amorphous Ga-Zn oxide (Ga:Zn = 5:1), Ga atom (bonded to 5 O at 1.84 to 2.00 Å), defect-free, quenched sample 8 / r²SCAN with semicore states (remark: such values missed their lab check; a learned potential made the glass; the sign means little, as η is near 1) / ⁷¹Ga NMR quadrupolar coupling parameter C_Q -9.4 MHz
amorphous In-Ga oxide (In:Ga = 1:2), Ga atom (bonded to 5 O; 3.10 Å from the defect) at interstitial H (charge +1; as a hydroxyl; nearest metals Ga at 2.6 Å, Ga at 2.6 Å, Ga at 2.7 Å, Ga at 3.1 Å and In at 3.3 Å) / DFT-r2SCAN (remark: such values missed their lab check; a learned potential made the glass; includes a lasting rearrangement of the glass) / ⁷¹Ga NMR quadrupolar coupling parameter C_Q -11.6 MHz / η (EFG) 0.74
amorphous ternary oxide containing indium and gallium in a mole ratio of 1 to 1, Ga atom (bonded to 5 O; 2.64 Å from the defect) at an O vacancy (charge 0; the missing O was bonded to 2 In and 2 Ga; nearest metals Ga at 1.3 Å, In at 1.9 Å, In at 2.2 Å, Ga at 2.6 Å and Ga at 3.6 Å) / DFT-r2SCAN (remark: such values missed their lab check; a learned potential made the glass) / ⁷¹Ga NMR quadrupolar coupling parameter C_Q 22.5 MHz / η (EFG) 0.63
amorphous ternary oxide containing indium and gallium in a mole ratio of 2 to 1, Ga atom (bonded to 5 O at 1.87 to 2.12 Å), defect-free, quenched sample 6 / LAK on r²SCAN geometries (remark: such values missed their lab check; a learned potential made the glass) / ⁷¹Ga NMR quadrupolar coupling parameter C_Q 25.1 MHz
amorphous Ga2O3 (a-Ga2O3), Ga atom (bonded to 5 O at 1.85 to 2.00 Å), defect-free, quenched sample 5 / LAK on r²SCAN geometries (remark: such values missed their lab check; a learned potential made the glass) / ⁷¹Ga NMR quadrupolar coupling parameter C_Q -27.1 MHz
amorphous In-Ga oxide (In:Ga = 1:5), Ga atom (bonded to 4 O; 3.87 Å from the defect) at interstitial H (charge -1; as H on metal; nearest metals Ga at 1.5 Å, In at 2.5 Å, Ga at 2.8 Å, Ga at 2.9 Å and Ga at 3.2 Å) / LAK on r²SCAN geometries (remark: such values missed their lab check; a learned potential made the glass; usually not the lowest form at this charge) / ⁷¹Ga NMR quadrupolar coupling parameter C_Q -24.1 MHz
amorphous In-Ga-Zn oxide (In:Ga:Zn = 1:1:2), Ga atom (bonded to 4 O; 3.93 Å from the defect) at interstitial H (charge -1; as H on metal; nearest metals Ga at 1.6 Å, In at 2.2 Å, Zn at 2.6 Å, Zn at 2.7 Å and Ga at 3.6 Å) / HSE06 on r²SCAN geometries (remark: such values missed their lab check; a learned potential made the glass; usually not the lowest form at this charge; includes a lasting rearrangement of the glass; the sign means little, as η is near 1) / ⁷¹Ga NMR quadrupolar coupling parameter C_Q 8.2 MHz
amorphous In-Ga-Zn oxide (In:Ga:Zn = 1:4:1), Ga atom (bonded to 4 O at 1.82 to 1.87 Å), defect-free, quenched sample 7 / r²SCAN with semicore states (remark: such values missed their lab check; a learned potential made the glass) / ⁷¹Ga NMR quadrupolar coupling parameter C_Q -4.8 MHz